[r²SCAN+rVV10] free-standing (110) slab of tetragonal (P42/nmc) HfO2 with 6 cation layers, O exchanged for NH on both surfaces at 1 per 26 Å² each, indexed to lattice parameters 3.6, 3.6 and 5.2 Å (remark: not checked against measurements; the film left that phase as it relaxed, and what it became depends on the search): excess stress per face along the cell's 5.04 Å edge (positive if tensile) = 3.86 N/m, excess stress per face perpendicular to the cell's 5.04 Å edge (positive if tensile) = 7.64 N/m, magnitude of the shear excess stress per face along the cell's 5.04 Å edge = 5.71 N/m
[r²SCAN+rVV10] freestanding (001)-oriented Hf0.5Zr0.5O2 thin film 6 cation layers thick, cut from the ferroelectric orthorhombic Pca2_1 phase, polar axis c, Hf and Zr in alternate planes, with 1 × (3 O replaced by 2 N) on each face per 26 Å² cell, faces named by its polarization as cut (remark: not checked against measurements; the film left that phase as it relaxed, and what it became depends on the search): excess stress per face along the cell's 5.04 Å edge (positive if tensile) = -6.59 N/m, excess stress per face perpendicular to the cell's 5.04 Å edge (positive if tensile) = -2.66 N/m, magnitude of the shear excess stress per face along the cell's 5.04 Å edge = 4.40 N/m